Simulation summary

Crystal  Symmetry  Method  Theoretical band gap [eV]
NaPaAs$_2$  R$\bar{3}$m  hybrid DFT (HSE06)  1.78
YPa$_4$S$_5$  I4/m  hybrid DFT (HSE06)  0.00
AlCrO$_4$  Cmmm  hybrid DFT (HSE06)  0.69
NaAcNbN$_3$  C2/c  hybrid DFT (HSE06)  1.70